Calculated properties

## Cl substituting for Mo at the metastable form of the coincidence interface of tetragonal MoSi2(110) with O-terminated α-quartz SiO2(0001), substituting for Mo 0.5 Å from the interface plane, one solute atom per 1.59 nm², matched at 9:7 surface cells, rotated by 19°, SiO2 strained by 4.4% and 4%
r²SCAN results
remark: not checked against measurements; an idealized interface, with no sites tried inside the SiO2; the partner has distorted; the clean interface may be only metastable; a lower, rearranged form isn't counted; the host has moments that may be an artifact; the solute relaxes over 1 Å off that site
bulk-to-segregation-site energy difference for the solute, substitutional in bulk MoSi2 as reference (negative = exothermic segregation): -7.00 eV

## Zn-doped wurtzite Al0.75Sc0.25N with 6.25% cation substitution and compensating N vacancies on 2.08% of N sites, 0 GPa, Al33Sc12Zn3N47 quasirandom supercell, single configuration
PBEsol results
ε_⊥^S (static, E ⊥ c): 9.76
static dielectric tensor component ε_33 at fixed strain: 12.52

## quartz (SiO2) (space group No. 154), gold-on-silicon substitution, charge 0, spin 1/2, about C1 symmetry, nucleus: O with 2 Si at 1.61 to 1.63 Å, 2.46 Å from the atom with the most spin
PBEsol on HSE06 geometries results
a_iso(¹⁷O): -0.28 MHz
anisotropic part b of the ¹⁷O hyperfine interaction (A∥ = a_iso + 2b): -7.42 MHz
¹⁷O C_Q: -4.47 MHz
net spin within the atom's Voronoi cell: 0.044 electrons

## Si(111):H with one H per top Si, etch step (*Si)GeHF2 → *SiH + GeF2(g) (GeF2 leaving), 1.15 nm² slab cell
r²SCAN+rVV10 results
remark: this method missed its lab check on desorption
energy change of reaction through to fully separated products: 0.80 eV
product desorption energy: 0.37 eV